Computed values

At the rev-vdW-DF2 level, the band of the Si-Si stretch of SiH bonded to Ge and two Si (mixed with the motion of the slab's own bonds; one mode per cell) at the reacting site after the step SiH2* → SiH* + H* (bridging neighbouring atoms of two dimers in one row (Si and Ge)) on otherwise clean Si(001)-(2×1) surface (2.4 nm² per periodic cell) (remark: the product may have lower forms) shows a bond length averaged over the stretching bonds of 2.387 Å. According to rev-vdW-DF2, the band of the antisymmetric Hf-O stretch of OH bonded to Hf (one mode per cell) at the reacting site before the step Hf-O-H* + SiH3(NiPr2) → Hf-O-SiH3* + HNiPr2 (earlier: HfCl4 binds at O-H and loses Cl as HCl, then H2O replaces the grafted group's Cl with OH, releasing HCl (three times)) on α-cristobalite SiO2(101) with 4.9 single silanols per nm² (1.6 nm² cell) has a bond length averaged over the stretching bonds of 2.037 Å.